compound  case  functional  remark  NQCC C_Q for ¹⁷O [MHz]
a-In-Zn-O (cation ratio In:Zn = 1:2)  O atom (bonded to 2 In and 1 Zn; to 2 In and 2 Zn without the defect; 2.70 Å from the defect) at an O vacancy holding two H (charge 0; as two H on metals; the missing O was bonded to 2 In and 1 Zn; nearest metals Zn at 1.8 Å, In at 1.9 Å, In at 2.4 Å, In at 3.1 Å and Zn at 3.6 Å)  LAK on r2SCAN geometries  such values missed their lab check; a learned potential made the glass  4.35